DFT (r2SCAN) run on BaRhO3 in P6_3/mmc finished: average volume per atom = 14.3 Å³/atom
DFT (r2SCAN) run on SrYIn6 in P4/mmm finished: volume-normalized absorption cross section of a small nanosphere in water (400–700 nm) = 14 μm²/μm³, volume-normalized absorption cross section of a small nanosphere in water (700–1350 nm) = 2.6 μm²/μm³
DFT (r2SCAN) run on Hf5BN4 in I4/m finished: resistivity × MFP, worst axis = 14.0 ×10⁻¹⁶ Ω m²
r2SCAN+U run on Y2NiGeO6 in P2_1/c finished: effective electron mass at 11° to the ab-plane normal = 2.0 m0, me*[010] = 3.0 m0, effective mass of electrons at an angle of 11° to the crystallographic a axis = 3.4 m0
r2SCAN+rVV10 run on RbPuGeTe3 in P21/m finished: Pu spin moment magnitude (with SOC) = 4.78 μ_B, total spin magnetization with SOC = 4.87 μB per formula unit
DFT (r2SCAN) run on Pd6Au2Zn in C2/m finished: mean atoms-in-molecules (AIM) charge on Pd = -0.06 e, mean atoms-in-molecules (AIM) charge on Au = -0.11 e, mean atoms-in-molecules (AIM) charge on Zn = 0.58 e
r2SCAN shifted to the HSE06 gap+SOC run on Cs5I3Br2 in C2/m finished: photon energy hν at the 1 per micron onset of direct absorption = 4.76 eV, calculated absorption onset relative to the band gap = 0.10 eV, photon energy hν at the 10 per micron onset of direct absorption = 5.42 eV, coefficient of direct absorption for 589 nm light = 0.00 per μm, ideal solar cell efficiency for a 0.5 μm thick absorber with direct absorption only = 0.0 %
r2SCAN+U run on Tl2NiPu3O12 in P-1 finished: Pu 6d electron count per atom (filled states) = 1.6, centre of gravity of the occupied Pu 6d states with respect to the top of the valence band = -3.98 eV, Pu 5f electron count per atom (filled states) = 4.8, centre of gravity of the occupied Pu 5f states with respect to the top of the valence band = -2.28 eV, O 2p electron count per atom (filled states) = 4.4, centre of gravity of the occupied O 2p states with respect to the top of the valence band = -2.85 eV
DFT (r2SCAN) run on Na2YF6 in P-62m finished: ε2 at 3 eV excluding the intraband (Drude) term = 0.01, ε2 at 5 eV excluding the intraband (Drude) term = 0.00
DFT (r2SCAN) run on Na3Li4Sn2 in P-3m1 finished: average volume per atom = 21.9 Å³/atom
r2SCAN+rVV10 run on KPbTaSe4 in P2_1/m finished: EFG Vzz (K) = -0.41 ×10²¹ V/m², asymmetry parameter of the electric field gradient at K = 0.26, K quadrupolar coupling magnitude = 0.600 MHz, max. NQR freq. (K) = 0.303 MHz, EFG Vzz (Pb) = 22.3 ×10²¹ V/m², asymmetry parameter of the electric field gradient at Pb = 0.28
r2SCAN+rVV10 shifted to the HSE06 gap run on Zr2TeS3 in C2/m finished: refractive index along the b axis at 589 nm = 2.87, refractive index at 589 nm nearly normal to the bc plane = 3.50, index of refraction at 589 nm for light polarized 8° from the c-axis = 5.13
r2SCAN+SOC run on RbCaICl2 in P4/mmm finished: spin-orbit-induced spin splitting in the valence band = 0.00 meV, coefficient α of the SOC-induced valence-band spin splitting = 0.00 eV Å, conduction-band spin splitting = 0.00 meV, spin-splitting coefficient α for conduction electrons = 0.00 eV Å
r2SCAN+SOC run on SrZrO2S in P4mm finished: electronic band gap at the r2SCAN+SOC level = 3.41 eV
DFT (r2SCAN) run on α-B2O3 in P3_121 finished: formation energy from the elements = -2.54 eV/atom; vs experiment: formation enthalpy -1273.5 kJ/mol (hexagonal, 298 K)
r2SCAN+rVV10 run on LiHgI3 in Cmc2_1 finished: elastic constant C11 = 27.6 GPa, elastic constant C12 = 10.1 GPa, elastic constant C13 = 10.2 GPa, elastic constant C22 = 21.1 GPa, elastic constant C23 = 5.3 GPa, elastic constant C33 = 38.1 GPa